Relaxed structures from a DFT study of Si on C's site at the threading edge (a-type) dislocation in SiC (P63mc)

They can include metastable forms and reference structures, such as a clean host or a free molecule. Learned potentials proposed many of the starting structures, and made any amorphous part.

The defect in the dipole's cell (C239Si241), relaxed in r2SCAN:
480
Lattice="13.9724 -16.1839 0.0157 16.7774 16.1839 -0.0009 0 0 10.0766" pbc="T T T"
Si 7.487 -5.972 0.006
Si 3.009 -3.268 0.007
Si 8.903 -3.329 0.009
Si 11.851 -3.198 0.008
Si 24.585 -3.062 0.017
Si 18.039 -3.047 0.01
Si 9.941 -0.522 0.005
Si 26.513 -0.409 0.013
Si 23.363 -0.307 0.027
Si 4.047 2.111 0.01
Si 7.647 2.098 0.021
Si 25.455 2.305 0.011
Si 22.549 2.525 0.019
Si 21.186 5.207 0.012
Si 19.651 7.732 0.004
Si 16.813 13.047 0.002
Si 13.751 13.077 -0.001
Si 4.805 -0.771 0.076
Si 7.109 -0.801 0.112
Si 19.12 -0.25 0.063
C 14.84 -13.964 1.901
C 10.42 -11.256 1.893
C 13.491 -11.276 1.899
C 16.626 -11.311 1.908
C 8.998 -8.593 1.885
C 12.035 -8.608 1.894
C 15.116 -8.588 1.9
C 18.235 -8.566 1.906
C 21.335 -8.551 1.908
C 7.486 -6.006 1.877
C 10.504 -5.963 1.888
C 13.529 -5.906 1.895
C 16.621 -5.843 1.898
C 22.928 -5.812 1.901
C 19.767 -5.733 1.912
C 5.958 -3.472 1.85
C 8.906 -3.363 1.885
C 3.025 -3.262 1.888
C 11.849 -3.224 1.896
C 14.88 -3.164 1.899
C 21.475 -3.066 1.891
C 24.637 -3.096 1.913
C 18.017 -3.035 1.907
C 7.289 -0.757 1.937
C 4.675 -0.68 1.926
C 1.839 -0.491 1.875
C 10.02 -0.543 1.883
C 12.941 -0.454 1.884
C 15.909 -0.387 1.874
C 26.567 -0.418 1.896
C 29.604 -0.442 1.897
C 23.518 -0.339 1.892
C 18.798 -0.082 1.901
C 4.104 2.098 1.897
C 7.504 2.057 1.903
C 10.774 2.213 1.891
C 28.505 2.25 1.896
C 13.874 2.299 1.879
C 25.471 2.296 1.895
C 16.821 2.432 1.855
C 22.572 2.495 1.916
C 19.721 2.635 1.876
C 5.818 4.813 1.893
C 8.978 4.88 1.899
C 12.107 4.967 1.888
C 15.152 5.047 1.878
C 24.194 5.032 1.88
C 18.144 5.133 1.872
C 21.185 5.156 1.88
C 10.481 7.65 1.89
C 13.566 7.696 1.886
C 16.609 7.727 1.881
C 19.651 7.702 1.88
C 22.728 7.657 1.88
C 21.202 10.22 1.876
C 18.179 10.335 1.883
C 12.066 10.375 1.889
C 15.142 10.379 1.885
C 16.823 13.034 1.888
C 13.776 13.06 1.89
Si 13.205 -14.859 2.528
Si 11.915 -12.163 2.527
Si 15.015 -12.182 2.524
Si 10.498 -9.494 2.526
Si 13.564 -9.494 2.527
Si 16.671 -9.492 2.526
Si 19.79 -9.512 2.525
Si 9.002 -6.857 2.524
Si 5.951 -6.811 2.524
Si 12.03 -6.839 2.525
Si 15.096 -6.784 2.525
Si 18.219 -6.711 2.527
Si 21.336 -6.693 2.53
Si 7.455 -4.291 2.517
Si 4.451 -4.246 2.517
Si 10.42 -4.212 2.523
Si 13.408 -4.12 2.524
Si 16.511 -4.033 2.527
Si 23.003 -4.013 2.54
Si 26.154 -4.018 2.538
Si 19.752 -3.851 2.548
Si 5.973 -1.772 2.511
Si 8.719 -1.618 2.521
Si 3.192 -1.501 2.534
Si 11.552 -1.437 2.519
Si 14.512 -1.374 2.514
Si 24.97 -1.308 2.537
Si 28.026 -1.347 2.533
Si 17.527 -1.248 2.513
Si 5.715 0.974 2.47
Si 9.283 1.178 2.503
Si 2.368 1.258 2.505
Si 12.434 1.319 2.51
Si 15.46 1.394 2.506
Si 23.909 1.42 2.538
Si 26.915 1.351 2.529
Si 18.345 1.618 2.488
Si 4.208 3.914 2.501
Si 7.42 3.893 2.499
Si 10.594 4.015 2.508
Si 13.682 4.087 2.511
Si 25.641 4.066 2.526
Si 16.686 4.182 2.508
Si 22.658 4.248 2.527
Si 19.671 4.336 2.515
Si 8.933 6.715 2.515
Si 12.042 6.766 2.515
Si 15.1 6.815 2.516
Si 24.235 6.769 2.524
Si 18.123 6.86 2.519
Si 21.184 6.868 2.524
Si 19.666 9.425 2.522
Si 10.498 9.463 2.517
Si 13.593 9.481 2.517
Si 16.641 9.478 2.52
Si 15.264 12.148 2.52
Si 18.271 12.084 2.522
Si 17.071 14.808 2.517
Si 22.04 -1.367 2.615
Si 21.091 1.778 2.699
Si 20.233 -0.289 3.133
C 5.954 -1.86 4.328
C 13.24 -14.862 4.428
C 11.931 -12.17 4.422
C 15.03 -12.185 4.424
C 10.502 -9.504 4.418
C 13.57 -9.501 4.422
C 16.676 -9.494 4.428
C 19.792 -9.524 4.434
C 9.002 -6.871 4.408
C 12.026 -6.852 4.417
C 5.948 -6.818 4.403
C 15.09 -6.793 4.425
C 18.218 -6.713 4.434
C 21.33 -6.695 4.438
C 4.444 -4.273 4.388
C 7.455 -4.322 4.392
C 10.413 -4.239 4.405
C 13.383 -4.136 4.418
C 16.482 -4.045 4.43
C 26.173 -4.019 4.437
C 19.735 -3.811 4.448
C 8.746 -1.696 4.401
C 3.235 -1.522 4.408
C 11.51 -1.464 4.414
C 14.464 -1.393 4.411
C 28.08 -1.354 4.428
C 17.469 -1.281 4.411
C 25.028 -1.292 4.429
C 5.654 1.056 4.415
C 9.263 1.178 4.421
C 2.401 1.262 4.417
C 12.398 1.309 4.415
C 15.456 1.378 4.409
C 23.843 1.423 4.422
C 26.926 1.35 4.424
C 18.417 1.612 4.401
C 4.211 3.924 4.411
C 7.412 3.867 4.414
C 10.584 4.005 4.413
C 13.672 4.071 4.41
C 25.646 4.06 4.42
C 16.688 4.165 4.406
C 19.684 4.321 4.394
C 22.652 4.251 4.404
C 8.926 6.704 4.418
C 12.041 6.756 4.415
C 15.101 6.803 4.41
C 18.127 6.846 4.403
C 24.234 6.764 4.411
C 21.181 6.873 4.402
C 19.663 9.416 4.4
C 10.501 9.458 4.422
C 13.603 9.473 4.415
C 16.65 9.469 4.407
C 15.29 12.139 4.411
C 18.288 12.074 4.401
C 17.122 14.794 4.412
C 23.003 -4.005 4.451
C 22.082 -1.31 4.458
Si 14.866 -13.969 5.048
Si 10.432 -11.264 5.048
Si 13.504 -11.283 5.045
Si 16.632 -11.314 5.04
Si 9.001 -8.6 5.046
Si 12.039 -8.617 5.045
Si 15.117 -8.595 5.044
Si 18.237 -8.571 5.045
Si 21.333 -8.554 5.046
Si 7.483 -6.022 5.044
Si 10.498 -5.979 5.044
Si 13.519 -5.916 5.044
Si 16.61 -5.851 5.045
Si 19.765 -5.724 5.044
Si 5.954 -3.515 5.047
Si 8.895 -3.417 5.049
Si 3.048 -3.275 5.036
Si 11.818 -3.24 5.041
Si 14.842 -3.172 5.039
Si 24.647 -3.079 5.044
Si 17.976 -3.044 5.043
Si 4.789 -0.697 5.002
Si 12.885 -0.473 5.044
Si 15.871 -0.41 5.04
Si 18.819 -0.151 4.967
Si 7.499 2.018 5.039
Si 4.103 2.114 5.022
Si 10.758 2.208 5.036
Si 28.525 2.242 5.049
Si 13.863 2.282 5.035
Si 16.853 2.411 5.049
Si 22.502 2.533 5.043
Si 19.822 2.616 5.037
Si 5.818 4.804 5.03
Si 8.971 4.862 5.026
Si 12.099 4.956 5.032
Si 15.149 5.03 5.035
Si 18.147 5.115 5.043
Si 21.18 5.17 5.044
Si 10.48 7.647 5.034
Si 13.568 7.688 5.035
Si 16.612 7.717 5.038
Si 19.647 7.701 5.041
Si 22.725 7.655 5.045
Si 21.199 10.209 5.042
Si 18.187 10.331 5.037
Si 12.074 10.375 5.037
Si 15.155 10.372 5.038
Si 16.853 13.027 5.037
Si 13.806 13.057 5.035
Si 22.923 -5.796 5.055
Si 21.491 -2.934 5.08
Si 7.263 -1.016 5.098
Si 9.953 -0.561 5.063
Si 1.915 -0.499 5.058
Si 29.662 -0.453 5.056
Si 23.521 -0.382 5.055
Si 26.616 -0.427 5.052
Si 25.461 2.293 5.053
Si 24.199 5.032 5.052
C 14.859 -13.966 6.942
C 13.498 -11.271 6.935
C 16.624 -11.307 6.936
C 10.431 -11.25 6.933
C 9.003 -8.579 6.926
C 12.037 -8.598 6.932
C 15.115 -8.587 6.937
C 18.235 -8.577 6.944
C 21.335 -8.554 6.945
C 7.486 -5.994 6.918
C 10.495 -5.946 6.926
C 13.521 -5.899 6.934
C 16.615 -5.848 6.942
C 19.755 -5.743 6.944
C 5.954 -3.495 6.908
C 3.041 -3.275 6.905
C 8.87 -3.348 6.915
C 11.813 -3.218 6.925
C 14.858 -3.164 6.931
C 18.002 -3.066 6.944
C 24.607 -3.069 6.946
C 5.131 -0.781 6.876
C 6.769 -0.806 6.889
C 2.037 -0.505 6.94
C 9.8 -0.547 6.94
C 12.86 -0.465 6.931
C 15.894 -0.411 6.925
C 26.612 -0.419 6.943
C 29.684 -0.448 6.944
C 18.944 -0.314 6.856
C 23.573 -0.337 6.94
C 4.104 2.115 6.926
C 7.584 2.09 6.935
C 10.797 2.228 6.931
C 28.53 2.247 6.937
C 13.883 2.292 6.924
C 25.499 2.299 6.935
C 16.879 2.362 6.926
C 22.599 2.542 6.898
C 19.775 2.574 6.897
C 5.829 4.795 6.931
C 8.996 4.897 6.921
C 12.115 4.979 6.923
C 15.17 5.032 6.922
C 18.165 5.118 6.918
C 24.199 5.053 6.929
C 21.182 5.184 6.911
C 10.476 7.671 6.929
C 13.572 7.702 6.925
C 16.617 7.727 6.92
C 19.648 7.718 6.915
C 22.726 7.678 6.919
C 21.198 10.229 6.914
C 18.183 10.343 6.917
C 12.06 10.391 6.931
C 15.15 10.385 6.925
C 16.85 13.036 6.92
C 13.785 13.066 6.925
C 22.89 -5.755 6.955
C 21.329 -2.892 6.979
Si 4.579 -2.489 7.547
Si 17.304 0.579 7.544
Si 20.116 0.872 7.549
Si 16.517 -13.109 7.569
Si 13.348 -13.049 7.568
Si 11.985 -10.37 7.567
Si 15.079 -10.389 7.565
Si 18.227 -10.43 7.566
Si 8.962 -10.314 7.569
Si 7.492 -7.706 7.566
Si 10.522 -7.702 7.566
Si 13.566 -7.69 7.564
Si 16.662 -7.669 7.565
Si 19.779 -7.612 7.565
Si 5.958 -5.177 7.565
Si 8.965 -5.092 7.568
Si 11.968 -5.003 7.562
Si 15.024 -4.963 7.562
Si 18.138 -4.883 7.562
Si 24.493 -4.871 7.567
Si 21.321 -4.786 7.57
Si 7.342 -2.542 7.57
Si 10.245 -2.327 7.564
Si 13.254 -2.254 7.56
Si 16.327 -2.197 7.559
Si 26.259 -2.194 7.568
Si 19.523 -2.07 7.554
Si 23.085 -2.089 7.573
Si 3.755 0.343 7.567
Si 8.086 0.338 7.586
Si 0.561 0.447 7.561
Si 11.229 0.452 7.566
Si 14.288 0.513 7.56
Si 25.165 0.528 7.576
Si 28.212 0.477 7.573
Si 22.334 0.83 7.557
Si 5.837 2.928 7.568
Si 9.126 3.091 7.555
Si 12.283 3.189 7.554
Si 27.061 3.169 7.568
Si 15.325 3.254 7.556
Si 24.116 3.319 7.564
Si 18.261 3.383 7.551
Si 21.195 3.494 7.579
Si 7.389 5.771 7.552
Si 10.524 5.855 7.552
Si 13.617 5.916 7.554
Si 16.643 5.976 7.558
Si 19.658 6.005 7.564
Si 22.716 5.968 7.569
Si 21.19 8.519 7.562
Si 8.91 8.584 7.555
Si 12.024 8.593 7.554
Si 15.099 8.615 7.556
Si 18.141 8.601 7.558
Si 19.728 11.166 7.557
Si 13.636 11.286 7.555
Si 16.704 11.268 7.556
Si 18.424 13.906 7.556
Si 15.383 13.962 7.555
C 7.494 -7.692 9.444
C 5.963 -5.148 9.436
C 8.981 -5.075 9.45
C 4.523 -2.476 9.429
C 7.4 -2.502 9.435
C 3.566 0.371 9.435
C 8.281 0.377 9.441
C 11.336 0.476 9.447
C 14.376 0.535 9.447
C 17.433 0.606 9.434
C 15.361 3.276 9.437
C 24.078 3.317 9.448
C 18.301 3.39 9.425
C 21.201 3.537 9.436
C 13.629 5.928 9.448
C 16.655 5.983 9.441
C 19.662 6.019 9.44
C 22.72 5.982 9.442
C 21.195 8.529 9.443
C 15.097 8.622 9.448
C 18.139 8.607 9.445
C 19.715 11.17 9.446
C 16.688 11.277 9.45
C 18.375 13.917 9.447
C 14.437 -15.723 9.46
C 16.488 -13.1 9.472
C 13.312 -13.039 9.464
C 11.97 -10.362 9.459
C 15.068 -10.382 9.467
C 18.226 -10.433 9.473
C 8.948 -10.31 9.45
C 10.522 -7.694 9.453
C 13.567 -7.68 9.461
C 16.666 -7.663 9.467
C 19.778 -7.606 9.473
C 11.984 -4.986 9.458
C 15.042 -4.95 9.461
C 18.152 -4.873 9.469
C 24.482 -4.867 9.47
C 21.322 -4.798 9.471
C 10.297 -2.303 9.453
C 13.306 -2.237 9.457
C 16.379 -2.181 9.462
C 26.214 -2.188 9.47
C 19.576 -2.054 9.499
C 23.038 -2.095 9.48
C 25.041 0.548 9.466
C 28.132 0.49 9.462
C 20.398 0.89 9.456
C 22.039 0.85 9.456
C 5.841 2.885 9.466
C 9.158 3.106 9.463
C 12.32 3.206 9.451
C 27.023 3.181 9.457
C 7.39 5.77 9.459
C 10.535 5.863 9.455
C 8.91 8.583 9.455
C 12.022 8.6 9.453
C 13.619 11.294 9.452
C 15.336 13.97 9.45
Si 14.811 -13.961 10.087
Si 13.48 -11.265 10.085
Si 16.609 -11.302 10.087
Si 10.414 -11.241 10.085
Si 8.997 -8.571 10.083
Si 12.034 -8.59 10.083
Si 15.112 -8.579 10.083
Si 18.234 -8.572 10.084
Si 21.335 -8.548 10.086
Si 10.505 -5.937 10.083
Si 13.533 -5.885 10.081
Si 16.627 -5.835 10.08
Si 22.894 -5.759 10.082
Si 19.759 -5.746 10.088
Si 5.954 -3.431 10.065
Si 14.896 -3.145 10.082
Si 21.35 -2.944 10.087
Si 1.907 -0.494 10.069
Si 12.95 -0.444 10.077
Si 15.997 -0.385 10.069
Si 29.601 -0.439 10.089
Si 10.849 2.24 10.076
Si 13.931 2.308 10.069
Si 28.484 2.254 10.086
Si 16.924 2.381 10.053
Si 19.819 2.577 10.081
Si 5.829 4.794 10.07
Si 9.01 4.909 10.076
Si 12.132 4.991 10.072
Si 15.184 5.046 10.07
Si 18.181 5.126 10.072
Si 24.183 5.053 10.081
Si 10.481 7.678 10.071
Si 13.572 7.712 10.073
Si 16.618 7.734 10.075
Si 22.73 7.69 10.082
Si 21.202 10.25 10.08
Si 18.173 10.348 10.079
Si 12.051 10.4 10.073
Si 15.137 10.394 10.075

The defect in the dipole's cell (C239Si241), relaxed in r2SCAN:
480
Lattice="13.9724 -16.1839 0.0157 16.7774 16.1839 -0.0009 0 0 10.0766" pbc="T T T"
Si 10.498 -5.94 0.007
Si 19.745 -5.726 0.012
Si 3.012 -3.279 0.006
Si 8.894 -3.331 0.011
Si 11.835 -3.199 0.01
Si 14.868 -3.154 0.011
Si 9.926 -0.519 0.008
Si 12.926 -0.443 0.007
Si 15.955 -0.395 0.009
Si 26.602 -0.408 0.015
Si 23.578 -0.31 0.038
Si 4.063 2.114 0.012
Si 7.644 2.108 0.023
Si 22.626 2.562 0.033
Si 19.771 2.676 0.021
Si 24.209 5.059 0.01
Si 21.201 5.191 0.007
Si 16.824 13.038 0.001
Si 13.767 13.072 -0.001
Si 4.805 -0.778 0.079
Si 7.102 -0.801 0.112
Si 18.933 -0.44 0.199
C 5.953 -3.482 1.849
C 14.868 -13.965 1.9
C 10.441 -11.252 1.891
C 13.506 -11.276 1.898
C 16.639 -11.306 1.908
C 8.997 -8.603 1.886
C 12.037 -8.609 1.894
C 15.114 -8.592 1.901
C 18.235 -8.549 1.906
C 21.331 -8.514 1.909
C 7.479 -6.018 1.877
C 10.494 -5.967 1.889
C 13.517 -5.911 1.897
C 16.599 -5.852 1.9
C 19.754 -5.688 1.912
C 22.89 -5.708 1.905
C 8.893 -3.363 1.887
C 3.025 -3.276 1.887
C 11.831 -3.226 1.899
C 14.852 -3.174 1.902
C 17.963 -3.065 1.908
C 24.642 -3.07 1.906
C 21.374 -2.821 1.893
C 7.274 -0.752 1.941
C 4.671 -0.689 1.927
C 1.851 -0.496 1.874
C 10.004 -0.539 1.886
C 12.918 -0.453 1.89
C 15.879 -0.404 1.889
C 26.606 -0.414 1.902
C 29.629 -0.446 1.897
C 23.593 -0.307 1.897
C 4.124 2.097 1.897
C 7.506 2.065 1.905
C 10.761 2.223 1.894
C 13.855 2.301 1.884
C 25.533 2.313 1.883
C 28.544 2.251 1.893
C 16.822 2.395 1.86
C 19.748 2.507 1.873
C 22.592 2.451 1.887
C 5.823 4.829 1.893
C 8.973 4.903 1.901
C 12.093 4.985 1.89
C 15.15 5.036 1.88
C 24.196 5.012 1.885
C 18.16 5.082 1.868
C 21.188 5.108 1.874
C 22.724 7.633 1.878
C 10.464 7.694 1.892
C 13.562 7.7 1.885
C 16.614 7.705 1.88
C 19.654 7.674 1.877
C 21.2 10.202 1.874
C 18.181 10.317 1.882
C 12.062 10.391 1.886
C 15.145 10.369 1.884
C 16.83 13.023 1.887
C 13.785 13.058 1.889
C 18.782 -0.182 1.994
Si 13.238 -14.861 2.527
Si 11.934 -12.162 2.526
Si 15.031 -12.181 2.524
Si 10.502 -9.496 2.526
Si 13.566 -9.497 2.527
Si 16.674 -9.486 2.526
Si 19.791 -9.49 2.525
Si 8.995 -6.869 2.525
Si 5.946 -6.834 2.522
Si 12.021 -6.843 2.526
Si 15.082 -6.792 2.527
Si 18.21 -6.692 2.527
Si 21.321 -6.64 2.528
Si 4.448 -4.263 2.516
Si 7.447 -4.303 2.517
Si 10.405 -4.216 2.524
Si 13.387 -4.127 2.527
Si 16.475 -4.049 2.529
Si 26.152 -4.007 2.532
Si 22.956 -3.853 2.53
Si 19.705 -3.778 2.536
Si 5.966 -1.783 2.513
Si 8.706 -1.616 2.524
Si 3.194 -1.515 2.534
Si 11.533 -1.438 2.523
Si 14.487 -1.384 2.519
Si 28.052 -1.351 2.533
Si 17.516 -1.288 2.542
Si 24.989 -1.299 2.536
Si 21.83 -0.918 2.53
Si 5.737 0.962 2.469
Si 9.275 1.187 2.506
Si 2.391 1.252 2.505
Si 12.414 1.323 2.514
Si 15.439 1.383 2.509
Si 26.962 1.357 2.527
Si 18.351 1.518 2.488
Si 23.981 1.456 2.517
Si 4.22 3.918 2.501
Si 7.42 3.906 2.501
Si 10.584 4.03 2.51
Si 13.67 4.093 2.513
Si 25.664 4.073 2.523
Si 16.687 4.151 2.506
Si 19.692 4.242 2.511
Si 22.656 4.181 2.528
Si 8.924 6.744 2.514
Si 24.232 6.747 2.524
Si 12.028 6.79 2.515
Si 15.097 6.807 2.515
Si 18.132 6.822 2.515
Si 21.183 6.824 2.521
Si 19.667 9.398 2.52
Si 10.473 9.523 2.514
Si 13.589 9.484 2.516
Si 16.644 9.46 2.518
Si 15.27 12.139 2.518
Si 18.274 12.066 2.521
Si 17.087 14.799 2.517
Si 21.141 1.453 2.563
C 5.95 -1.872 4.329
C 13.279 -14.866 4.427
C 11.951 -12.171 4.421
C 15.046 -12.185 4.424
C 10.507 -9.506 4.416
C 13.573 -9.503 4.422
C 16.679 -9.488 4.429
C 19.792 -9.505 4.434
C 8.996 -6.882 4.408
C 12.019 -6.855 4.417
C 5.943 -6.842 4.402
C 15.079 -6.797 4.427
C 18.211 -6.699 4.434
C 21.322 -6.656 4.436
C 4.443 -4.29 4.388
C 7.449 -4.334 4.393
C 10.402 -4.244 4.407
C 13.367 -4.141 4.421
C 16.461 -4.052 4.432
C 26.174 -4.011 4.433
C 22.976 -3.898 4.444
C 19.713 -3.786 4.444
C 8.736 -1.696 4.402
C 3.236 -1.536 4.407
C 11.499 -1.467 4.417
C 14.454 -1.404 4.417
C 28.091 -1.361 4.426
C 17.475 -1.312 4.418
C 25.019 -1.302 4.428
C 21.985 -1.2 4.37
C 5.673 1.05 4.416
C 9.247 1.182 4.423
C 2.424 1.256 4.417
C 12.363 1.311 4.419
C 26.994 1.348 4.423
C 15.385 1.371 4.416
C 23.997 1.432 4.41
C 18.284 1.585 4.385
C 21.105 1.584 4.416
C 4.221 3.927 4.411
C 7.41 3.878 4.415
C 10.57 4.016 4.415
C 13.65 4.078 4.413
C 25.673 4.058 4.417
C 16.664 4.153 4.405
C 22.662 4.184 4.406
C 19.663 4.277 4.377
C 8.918 6.727 4.418
C 24.233 6.742 4.409
C 12.024 6.777 4.415
C 15.09 6.801 4.409
C 18.12 6.827 4.398
C 21.18 6.825 4.398
C 19.664 9.39 4.397
C 10.479 9.506 4.42
C 13.596 9.478 4.413
C 16.648 9.457 4.405
C 15.294 12.132 4.41
C 18.291 12.057 4.4
C 17.133 14.783 4.411
Si 14.892 -13.971 5.047
Si 10.448 -11.265 5.046
Si 13.517 -11.284 5.044
Si 16.643 -11.311 5.04
Si 8.997 -8.614 5.044
Si 12.038 -8.619 5.045
Si 15.115 -8.596 5.045
Si 18.235 -8.56 5.045
Si 21.329 -8.529 5.046
Si 7.476 -6.037 5.043
Si 10.488 -5.985 5.045
Si 13.507 -5.92 5.045
Si 16.594 -5.852 5.047
Si 19.753 -5.706 5.043
Si 22.903 -5.734 5.048
Si 5.949 -3.527 5.047
Si 8.884 -3.421 5.049
Si 3.049 -3.29 5.035
Si 11.804 -3.244 5.044
Si 14.824 -3.18 5.044
Si 24.666 -3.065 5.049
Si 4.787 -0.707 5.002
Si 12.868 -0.47 5.049
Si 26.634 -0.422 5.045
Si 23.552 -0.315 5.023
Si 18.731 -0.102 4.953
Si 7.494 2.023 5.038
Si 4.119 2.111 5.022
Si 10.736 2.215 5.038
Si 28.568 2.24 5.047
Si 13.82 2.285 5.04
Si 25.537 2.291 5.047
Si 16.778 2.397 5.047
Si 22.584 2.425 5.028
Si 19.714 2.55 4.987
Si 5.821 4.816 5.03
Si 8.963 4.878 5.027
Si 12.082 4.971 5.033
Si 15.135 5.029 5.035
Si 24.199 5.002 5.042
Si 18.143 5.092 5.029
Si 21.179 5.101 5.028
Si 22.72 7.625 5.04
Si 10.465 7.677 5.032
Si 13.561 7.694 5.035
Si 16.611 7.705 5.034
Si 19.65 7.67 5.035
Si 21.197 10.189 5.039
Si 18.19 10.312 5.035
Si 12.072 10.388 5.035
Si 15.156 10.366 5.035
Si 16.861 13.016 5.036
Si 13.816 13.056 5.034
Si 17.952 -3.056 5.052
Si 21.415 -2.883 5.058
Si 7.253 -1.015 5.097
Si 9.941 -0.558 5.065
Si 1.924 -0.506 5.057
Si 29.679 -0.455 5.054
Si 15.84 -0.399 5.053
C 18.914 -0.327 6.811
C 19.738 2.621 6.847
C 14.881 -13.965 6.941
C 13.511 -11.271 6.934
C 16.634 -11.302 6.936
C 10.447 -11.248 6.931
C 9.005 -8.584 6.924
C 12.039 -8.599 6.932
C 15.114 -8.587 6.937
C 18.234 -8.565 6.944
C 21.332 -8.53 6.945
C 7.483 -6.003 6.917
C 10.488 -5.95 6.926
C 13.511 -5.9 6.935
C 16.601 -5.85 6.942
C 19.747 -5.721 6.945
C 22.88 -5.714 6.949
C 5.951 -3.502 6.908
C 8.862 -3.351 6.915
C 3.043 -3.286 6.904
C 11.801 -3.219 6.928
C 14.839 -3.167 6.934
C 17.975 -3.073 6.943
C 24.616 -3.056 6.946
C 5.13 -0.786 6.876
C 6.765 -0.808 6.89
C 2.05 -0.511 6.938
C 9.789 -0.544 6.942
C 12.846 -0.462 6.934
C 29.704 -0.452 6.94
C 15.881 -0.41 6.934
C 26.635 -0.421 6.931
C 23.575 -0.331 6.91
C 4.117 2.117 6.925
C 7.58 2.097 6.936
C 10.782 2.237 6.934
C 28.56 2.249 6.936
C 13.86 2.297 6.931
C 25.534 2.306 6.935
C 16.853 2.36 6.932
C 22.628 2.546 6.901
C 5.832 4.809 6.932
C 8.989 4.913 6.923
C 12.101 4.992 6.925
C 15.158 5.032 6.923
C 24.21 5.047 6.921
C 18.155 5.116 6.908
C 21.185 5.171 6.9
C 10.466 7.696 6.928
C 13.566 7.707 6.925
C 16.613 7.723 6.917
C 19.648 7.703 6.911
C 22.726 7.664 6.915
C 21.197 10.216 6.912
C 18.185 10.33 6.914
C 12.059 10.402 6.929
C 15.151 10.382 6.922
C 16.857 13.028 6.919
C 13.795 13.065 6.923
C 21.311 -2.845 6.964
Si 20.124 0.908 7.256
Si 4.577 -2.496 7.546
Si 18.24 3.388 7.547
Si 21.195 3.482 7.547
Si 16.534 -13.106 7.569
Si 13.373 -13.047 7.568
Si 11.997 -10.369 7.566
Si 15.087 -10.389 7.565
Si 18.231 -10.421 7.566
Si 8.97 -10.318 7.566
Si 7.49 -7.717 7.564
Si 10.52 -7.706 7.565
Si 13.564 -7.691 7.565
Si 16.655 -7.669 7.566
Si 19.774 -7.594 7.566
Si 22.875 -7.569 7.569
Si 5.955 -5.186 7.564
Si 8.958 -5.097 7.568
Si 11.959 -5.005 7.564
Si 15.01 -4.966 7.565
Si 18.117 -4.888 7.565
Si 24.496 -4.854 7.567
Si 21.308 -4.752 7.569
Si 7.336 -2.545 7.57
Si 10.234 -2.327 7.566
Si 13.238 -2.254 7.563
Si 16.303 -2.2 7.565
Si 26.278 -2.189 7.569
Si 19.478 -2.072 7.553
Si 23.097 -2.072 7.575
Si 3.764 0.342 7.567
Si 8.077 0.342 7.586
Si 0.581 0.447 7.56
Si 11.214 0.458 7.57
Si 14.268 0.518 7.569
Si 25.214 0.544 7.572
Si 28.243 0.481 7.571
Si 17.281 0.592 7.562
Si 22.401 0.867 7.576
Si 5.842 2.936 7.569
Si 9.117 3.102 7.557
Si 12.265 3.2 7.559
Si 27.093 3.175 7.568
Si 15.305 3.257 7.564
Si 24.142 3.323 7.572
Si 7.387 5.79 7.553
Si 10.515 5.874 7.553
Si 13.609 5.921 7.555
Si 16.637 5.973 7.553
Si 19.659 5.988 7.555
Si 22.72 5.953 7.561
Si 21.19 8.504 7.558
Si 12.021 8.604 7.554
Si 15.099 8.613 7.555
Si 18.143 8.587 7.554
Si 19.73 11.153 7.556
Si 13.642 11.287 7.554
Si 16.709 11.259 7.554
Si 18.431 13.899 7.555
Si 15.396 13.959 7.554
C 8.969 -10.305 9.448
C 7.495 -7.699 9.443
C 5.96 -5.155 9.435
C 4.521 -2.482 9.428
C 7.394 -2.503 9.437
C 3.579 0.372 9.434
C 8.271 0.382 9.443
C 0.493 0.462 9.443
C 11.319 0.483 9.45
C 17.395 0.587 9.447
C 22.401 0.874 9.437
C 15.345 3.272 9.443
C 24.14 3.34 9.444
C 18.257 3.412 9.416
C 21.228 3.52 9.418
C 13.622 5.932 9.449
C 16.644 5.985 9.438
C 19.666 5.999 9.435
C 22.734 5.971 9.437
C 21.197 8.515 9.44
C 15.096 8.62 9.447
C 18.141 8.593 9.442
C 19.717 11.159 9.445
C 16.694 11.268 9.448
C 18.382 13.912 9.446
C 15.352 13.967 9.449
C 16.508 -13.096 9.472
C 13.344 -13.037 9.462
C 11.988 -10.359 9.458
C 15.077 -10.383 9.466
C 18.232 -10.421 9.473
C 10.524 -7.694 9.453
C 13.566 -7.681 9.462
C 16.656 -7.673 9.467
C 19.774 -7.586 9.474
C 22.875 -7.563 9.473
C 8.975 -5.077 9.451
C 11.975 -4.986 9.459
C 15.026 -4.956 9.463
C 18.117 -4.908 9.467
C 24.485 -4.853 9.468
C 21.31 -4.753 9.476
C 10.284 -2.301 9.455
C 13.287 -2.236 9.461
C 16.349 -2.193 9.466
C 26.239 -2.184 9.469
C 19.491 -2.149 9.481
C 23.065 -2.067 9.474
C 14.349 0.536 9.454
C 28.192 0.492 9.46
C 25.179 0.551 9.457
Si 20.614 0.68 9.484
C 5.847 2.896 9.467
C 9.149 3.12 9.465
C 12.304 3.217 9.455
C 27.072 3.19 9.452
C 7.388 5.793 9.46
C 10.526 5.886 9.457
C 12.021 8.61 9.452
C 13.626 11.293 9.45
Si 14.838 -13.959 10.086
Si 13.495 -11.264 10.085
Si 16.62 -11.298 10.087
Si 10.436 -11.236 10.084
Si 9.002 -8.572 10.084
Si 12.036 -8.59 10.084
Si 15.109 -8.584 10.084
Si 18.233 -8.562 10.085
Si 21.332 -8.522 10.087
Si 7.483 -5.98 10.082
Si 13.521 -5.889 10.083
Si 16.602 -5.856 10.082
Si 22.882 -5.714 10.084
Si 5.951 -3.439 10.065
Si 17.98 -3.109 10.086
Si 24.6 -3.054 10.088
Si 21.312 -2.887 10.086
Si 1.925 -0.498 10.069
Si 29.642 -0.442 10.088
Si 10.835 2.251 10.079
Si 13.911 2.313 10.076
Si 25.515 2.32 10.082
Si 28.525 2.258 10.084
Si 16.908 2.371 10.067
Si 5.832 4.809 10.071
Si 9.005 4.927 10.077
Si 12.121 5.005 10.074
Si 15.176 5.045 10.072
Si 18.167 5.133 10.072
Si 10.473 7.704 10.072
Si 13.57 7.716 10.072
Si 16.616 7.729 10.074
Si 19.655 7.713 10.077
Si 22.733 7.677 10.08
Si 21.202 10.236 10.078
Si 18.176 10.334 10.077
Si 12.053 10.408 10.07
Si 15.141 10.389 10.074
